{"compound": "KCuS", "space_group": "Pnma", "system": "Te on the S site, 1 in 8", "method": "HSE12s", "computed widest gap near the Fermi level [eV]": 3.166, "computed gap between filled and empty levels [eV]": 3.166}